{"formula": "Nb4W5Mo", "sg": "P4/mmm", "xc": "r2SCAN meta-GGA", "permittivity at 633 nm (ε1)": -3.5, "permittivity at 633 nm (ε2)": 23}
{"formula": "Ba2InGa3", "sg": "Fmmm", "xc": "r2SCAN meta-GGA", "permittivity at 633 nm (ε1)": 1.4, "permittivity at 633 nm (ε2)": 5.7}
{"formula": "Ba2NiAgN", "sg": "P4/mmm, tetragonal", "xc": "r2SCAN meta-GGA", "permittivity at 633 nm (ε1)": 1.2, "permittivity at 633 nm (ε2)": 9.1}
{"formula": "Sc2Au4Al3", "sg": "Cmce, orthorhombic", "xc": "r2SCAN meta-GGA", "permittivity at 633 nm (ε1)": -3.6, "permittivity at 633 nm (ε2)": 15}
{"formula": "Sr5SnSi2", "sg": "I4/mcm, tetragonal", "xc": "r2SCAN meta-GGA", "permittivity at 633 nm (ε1)": 15, "permittivity at 633 nm (ε2)": 15}
{"formula": "BaRhCu", "sg": "P-6m2, hexagonal", "xc": "r2SCAN meta-GGA", "permittivity at 633 nm (ε1)": 2.2, "permittivity at 633 nm (ε2)": 16}
{"formula": "Ca2Co3Rh2B4", "sg": "Fmmm, orthorhombic", "xc": "r2SCAN meta-GGA", "permittivity at 633 nm (ε1)": -1.5, "permittivity at 633 nm (ε2)": 20}
{"formula": "YCoAl3", "sg": "Pnma, orthorhombic", "xc": "r2SCAN meta-GGA", "permittivity at 633 nm (ε1)": 4.8, "permittivity at 633 nm (ε2)": 13}
{"formula": "Hf2CrPd", "sg": "P4/mmm, tetragonal", "xc": "r2SCAN meta-GGA", "permittivity at 633 nm (ε1)": -1.5, "permittivity at 633 nm (ε2)": 21}
{"formula": "Rh3Al5", "sg": "Cmmm, orthorhombic", "xc": "r2SCAN meta-GGA", "permittivity at 633 nm (ε1)": 4.7, "permittivity at 633 nm (ε2)": 14}
{"formula": "PtIrTe3", "sg": "R-3m, rhombohedral", "xc": "r2SCAN+rVV10", "permittivity at 633 nm (ε1)": -0.21, "permittivity at 633 nm (ε2)": 17}
{"formula": "Ti3SiC", "sg": "Pnma, orthorhombic", "xc": "r2SCAN meta-GGA", "permittivity at 633 nm (ε1)": 5.9, "permittivity at 633 nm (ε2)": 16}
{"formula": "LaNi2P2", "sg": "P4/nmm, tetragonal", "xc": "r2SCAN meta-GGA", "permittivity at 633 nm (ε1)": 1.6, "permittivity at 633 nm (ε2)": 16}
{"formula": "ScCoC", "sg": "C2/m, monoclinic", "xc": "r2SCAN meta-GGA", "permittivity at 633 nm (ε1)": 0.36, "permittivity at 633 nm (ε2)": 20}
{"formula": "Sr2LaAl9", "sg": "R-3m, rhombohedral", "xc": "r2SCAN meta-GGA", "permittivity at 633 nm (ε1)": -11, "permittivity at 633 nm (ε2)": 28}
{"formula": "Rh5PtGa4", "sg": "P4/mmm", "xc": "r2SCAN meta-GGA", "permittivity at 633 nm (ε1)": -0.99, "permittivity at 633 nm (ε2)": 20}